Simulation summary

Compound; Space group; Case; Method; Remark; Result
Si DB backed by three N atoms near the interface of Si₃N₄ with the polar faces of Al₀.₂₅Ga₀.₇₅N; -; 5.1 Å into the amorphous Si3N4 from interface 2, the N face, (000-1), of Al0.25Ga0.75N against Si3N4, total charge +1, reaction: Si-H + H on an anion → bare Si + H2; HSE; "one path at one site in one model; the H2 is bound to the site; the reactants have a lower arrangement; not checked against measurements"; "ETS − EIS 1.88 eV; energy difference between final and initial states, E_f − Ei 1.30 eV"
wurtzite AlN; -; Al-site Sc, charge 0; r²SCAN; such values missed their lab check; "initial-state N 1s core-level shift (CLS) in binding energy vs. pristine bulk, mean over 3 atoms 2.0 Å from the defect centre -0.26 eV; N 1s XPS binding energy shift from the pristine host (initial-state approximation, one atom 2.1 Å away from the defect center) -0.11 eV; N 1s XPS binding energy shift from the pristine host (initial-state approximation, one atom 3.0 Å away from the defect center) 0.29 eV; initial-state N 1s core-level shift (CLS) in binding energy vs. pristine bulk, mean over 2 atoms 3.6 Å from the defect centre 0.08 eV"
free-standing (111) slab of polar orthorhombic (Pca21) HfO₂ with 5 cation layers; -; polar axis c, with 1 × (OH⁻ added on the positive face and H⁺ added on the negative face) per 45 Å² cell; r2SCAN+rVV10; not checked against measurements; "surface formation energy (mean of both faces, relative to the crystal and free H2O at 0 K) 1.28 J m-2; energy above the monoclinic bulk (space group P21/c), with H₂O referenced to the free molecule at 0 K 404.6 meV per cation; E_rel of the parent crystal (reference: bulk monoclinic P21/c) 44.8 meV per cation; ΔE per surface charge pair added by H₂O uptake, vs. the bare slab (negative if favorable) -2.690 eV"
RuAl; #221; step running along the [1-10] direction on the (110) facet, unreconstructed, one layer high, from the vicinal (5 5 -1) surface with terraces 14.9 Å wide, second lowest-energy edge termination in PBEsol at midway chemical potentials, whose least coordinated atom is Ru with 7 neighbours, with 0.5 fewer Al atoms per period than the crystal and its terraces would have; LDA on rescaled PBEsol geometries; the same calculation in r2SCAN+rVV10 missed its lab check; "E_step per period (μ halfway between the pure-element limits) 1669 meV; ledge energy per unit length at the centre of the chemical potential window set by the pure elements 398.7 meV/Å; ledge energy per edge period in equilibrium with a pure ruthenium reservoir 1355 meV; ledge energy per edge period in equilibrium with a pure aluminum reservoir 1984 meV"
amorphous Al2O3 with 7.2 OH per nm²; -; "reaction O-H* + MoCl5 → O-MoCl4* + HCl at a full inhibitor layer of bis(dimethylamino)dimethylsilane (bound by SiMe2(NMe2)2 + H* → SiC4H12N* + C2H7N; 1.8 per nm²), 1.11 nm² cell, gas at 10 Pa"; transition-state theory on optB88-vdW//r2SCAN+rVV10; "not checked against measurements; from a constrained structure, not a true saddle; one patch of a glass that a learned potential made; the slab has a lower form; the top may be a constrained point on the way into the layer; with estimated vibrations"; "activation energy for reaction out of the adsorbed state from the Arrhenius equation at 400 °C 0.36 eV; log10 of the forward rate constant from the adsorbed state (s⁻¹) at 400 °C 9.5; decadic logarithm of the reverse reaction rate constant, k in s⁻¹, at 400 °C 10.4; log10 of the reactive sticking coefficient at 400 °C -1.9"
methylated amorphous SiO2 (a model of SiOCH), with 2.8 Si-CH3 and 1.4 OH per nm², carrying the product of O-H* + Ru(cymene)(chd) → O-Ru(cymene)(chd·H)*; -; H2 adsorbed, 1.45 nm² cell; ωB97M-V//r2SCAN+rVV10; "not checked against measurements; one patch of a glass that a learned potential made; the slab may have a lower form"; molecular E_ads, negative for exothermic adsorption -0.10 eV
CH₂NH₂ adsorbate on the Al/Co-terminated CoAl(110) facet; -; -; rev-vdW-DF2; this method missed its lab check; energy of formation from CH₄(g), NH₃(g) and H₂(g) 0.46 eV
gaseous Si(CF3)F2; -; name: difluoro(trifluoromethyl)silicon; r2SCAN-D4//ωB97X-D3(BJ); this method's mean absolute error is over its lab check's limit; electron affinity (adiabatic) 2.46 eV
corundum-type Ga₂O₃; -; Ga-site Zn, with the pure elements as reservoirs; rev-vdW-DF2 with HSE06 band edges; not checked against measurements; "ΔHf (EF = E_VBM + Eg/2) 2.19 eV; favored charge state for the Fermi level at the gap center -1 e"
the reaction MoCp(NO)* → Mo(NO)* + (Cp)* on Mo(111); -; -; harmonic transition-state theory on RPBE//rev-vdW-DF2; a reactant or product has no intact minimum; log10 of the backward rate constant in site⁻¹ s⁻¹ at 300 °C and unit coverages 5.7
the transition state for diffusion of H into the Si-terminated tetragonal WSi2(112) surface; -; the most weakly bound atom of an adsorbed layer of 9.7 H atoms/nm² (8 per cell), with the others left on the surface, between its most stable site up to 2.15 Å deep and that 2.15 to 4.3 Å deep; rev-vdW-DF2; -; "largest H-induced displacement of a host atom (all H atoms in the cell combined) 0.38 Å; lattice distortion energy of the host per cell, induced by all H atoms together 0.66 eV"
YReB₄; #55; r2SCAN structure, axes c < a < b; r2SCAN + Boltzmann transport with a constant mean free path; "this method missed its lab check; the mean Hall coefficient's sign depends on the scattering that is assumed; the bands' parts of the mean Hall coefficient nearly cancel, so unequal scattering could change even its sign"; "initial slope dρ_H/dB of the ordinary Hall resistivity for B ∥ a at 295 K (negative if electron-like) -0.091 ×10⁻¹⁰ m³/C; ordinary RH (B ∥ b, B → 0, 295 K) -2.57 ×10⁻¹⁰ m³/C; ordinary weak-field Hall coefficient at 295 K with the field along the c axis (negative for electron-like carriers) -3.54 ×10⁻¹⁰ m³/C; ordinary Hall effect (OHE) coefficient averaged over orientations at 295 K (weak field, negative for electrons) -2.07 ×10⁻¹⁰ m³/C"